First-principles data

gaseous GeCl2⁺, doublet, cation of: germanium dichloride | ωB97X-D3(BJ) | Hirshfeld charge on the Ge atom: 0.76 e | Hirshfeld charge on each Cl atom: 0.12 e | Hirshfeld spin population on the Ge atom: 0.57 | Hirshfeld spin population on each Cl atom: 0.22
gaseous Ge(SiH3)⁺, singlet, cation of: (silyl)germanium | ωB97X-D3(BJ) | Hirshfeld charge on the Ge atom: 0.78 e | Hirshfeld charge on the silyl ligand: 0.22 e
gaseous GeFI⁺, doublet, cation of: fluoroiodogermylene | ωB97X-D3(BJ) | Hirshfeld charge on the Ge atom: 0.73 e | Hirshfeld charge on the F atom: -0.18 e | Hirshfeld charge on the I atom: 0.45 e | Hirshfeld spin population on the Ge atom: 0.01 | Hirshfeld spin population on the F atom: 0.01 | Hirshfeld spin population on the I atom: 0.98
gaseous GeH3⁻, singlet, anion of: germyl radical | ωB97X-D3(BJ) | Hirshfeld charge on the Ge atom: -0.48 e | Hirshfeld charge on each H atom: -0.17 e
gaseous GeCl4⁻, doublet, anion of: germanium tetrachloride | ωB97X-D3(BJ) | Hirshfeld charge on the Ge atom: 0.23 e | least positive Hirshfeld charge on one Cl atom: -0.35 e | most positive Hirshfeld charge on one Cl atom: -0.26 e | Hirshfeld spin population on the Ge atom: 0.39 | lowest Hirshfeld spin population on one Cl atom: 0.07 | highest Hirshfeld spin population on one Cl atom: 0.23
gaseous GeFI3, name: fluorotriiodogermane | ωB97X-D3(BJ) | Hirshfeld charge on the Ge atom: 0.32 e | Hirshfeld charge on the F atom: -0.23 e | Hirshfeld charge on each I atom: -0.03 e
gaseous GeF2(OH)2⁻, doublet, anion of: difluorodihydroxygermane | ωB97X-D3(BJ) | Hirshfeld charge on the Ge atom: 0.30 e | Hirshfeld charge on each F atom: -0.37 e | Hirshfeld charge on each hydroxo ligand: -0.28 e | Hirshfeld spin population on the Ge atom: 0.64 | Hirshfeld spin population on each F atom: 0.12 | Hirshfeld spin population on each hydroxo ligand: 0.06
gaseous GeF3I⁻, doublet, anion of: trifluoroiodogermane | ωB97X-D3(BJ) | Hirshfeld charge on the Ge atom: 0.32 e | least positive Hirshfeld charge on one F atom: -0.32 e | most positive Hirshfeld charge on one F atom: -0.30 e | Hirshfeld charge on the I atom: -0.39 e | Hirshfeld spin population on the Ge atom: 0.41 | lowest Hirshfeld spin population on one F atom: 0.04
gaseous Ge(OEt)4⁻, doublet, anion of: tetraethoxygermane | ωB97X-D3(BJ) (remark: the ion is at best metastable) | Hirshfeld charge on the Ge atom: 0.41 e | least positive Hirshfeld charge on one ethoxo ligand: -0.37 e | most positive Hirshfeld charge on one ethoxo ligand: -0.33 e | Hirshfeld spin population on the Ge atom: 0.53 | lowest Hirshfeld spin population on one ethoxo ligand: 0.05 | highest Hirshfeld spin population on one ethoxo ligand: 0.20
gaseous GeH3(SiH3)⁺, doublet, cation of: (silyl)germane | ωB97X-D3(BJ) | Hirshfeld charge on the Ge atom: 0.47 e | Hirshfeld charge on each lone H on the central Ge: 0.02 e | Hirshfeld charge on the silyl ligand: 0.48 e | Hirshfeld spin population on the Ge atom: 0.42 | Hirshfeld spin population on each lone H on the central Ge: 0.03 | Hirshfeld spin population on the silyl ligand: 0.50
gaseous GeEt3, name: triethylgermanium | ωB97X-D3(BJ) | Hirshfeld charge on the Ge atom: 0.26 e | Hirshfeld charge on each ethyl ligand: -0.09 e | Hirshfeld spin population on the Ge atom: 0.73 | Hirshfeld spin population on each ethyl ligand: 0.09
gaseous GeH2I⁻, singlet, anion of: iodogermyl radical | ωB97X-D3(BJ) | Hirshfeld charge on the Ge atom: -0.25 e | Hirshfeld charge on each H atom: -0.15 e | Hirshfeld charge on the I atom: -0.45 e
gaseous GeCl(NH2)3⁺, doublet, cation of: triaminochlorogermane | ωB97X-D3(BJ) | Hirshfeld charge on the Ge atom: 0.60 e | Hirshfeld charge on the Cl atom: -0.04 e | least positive Hirshfeld charge on one amido ligand: 0.02 e | most positive Hirshfeld charge on one amido ligand: 0.20 e | Hirshfeld spin population on the Ge atom: 0.01 | Hirshfeld spin population on the Cl atom: 0.00
gaseous Ge(NH2)3⁺, singlet, cation of: triamidogermanium | ωB97X-D3(BJ) | Hirshfeld charge on the Ge atom: 0.77 e | Hirshfeld charge on each amido ligand: 0.08 e
gaseous GeMe2(tBu)⁺, singlet, cation of: (tert-butyl)dimethylgermanium | ωB97X-D3(BJ) | Hirshfeld charge on the Ge atom: 0.68 e | Hirshfeld charge on each methyl ligand: 0.07 e | Hirshfeld charge on the tert-butyl ligand: 0.18 e
gaseous GeH3I, name: iodogermane | ωB97X-D3(BJ) | Hirshfeld charge on the Ge atom: 0.26 e | Hirshfeld charge on each H atom: -0.05 e | Hirshfeld charge on the I atom: -0.12 e